First-principles data

## Y2O2S [P-3m1], temperature: 300
Boltzmann equation in PET-MAD, on a structure that the potential relaxed and DFT didn't results
average phonon thermal conductivity at 300 K from Boltzmann transport with an ML potential: 13.95 W/(m K)
lattice contribution to the thermal conductivity at 300 K, maximum over all directions (Boltzmann transport, machine-learnt potential): 15.45 W/(m K)
min. principal κL (300 K, BTE, MLIP): 10.95 W/(m K)
κL anisotropy (max/min) at 300 K from the phonon BTE with an ML potential: 1.41
mean phonon thermal conductivity κph at 300 K for isotopically pure material (Boltzmann transport, machine-learned force field): 14.02 W/(m K)
mean frequency-normalised phonon linewidth at 300 K from MLIP-based Boltzmann transport: 1.17 %

## Sc2HfN3 [C2/m]
DFT-r2SCAN results
magnetization M: 0.00 μB per atom

## Sc2SnC [P63/mmc]
r2SCAN, Reuss's bound at 300 K results
bulk modulus in the Reuss approximation at T = 300 K from the r2SCAN meta-GGA: 95.7 GPa

## BaCd [Pm-3m]
phonons alone in r2SCAN, at 300 K results
electronic mean free path ℓ at T = 300 K from r²SCAN, with any spin–orbit coupling correction included: 6.3 nm
phonon-limited electrical resistivity at 300 K: 26.56 μΩ cm

## MgAl2GeN4 [Pmn21]
r2SCAN+rVV10 results
V/N: 11.0 Å^3/atom

## delafossite CuFeO2 [R-3m]
PBEsol+U, on the structure from r2SCAN+U, of the electrons alone, at long wavelengths results
optical birefringence: 0.133
optical refractive index: 3.163

## SrLa8Ir4 [C2/m]
DFT-r2SCAN results
magnetization M: 0.00 μB per atom

## CdZnSeS [R3m]
HSE06+D3 results
magnetization M: 0.00 μB per atom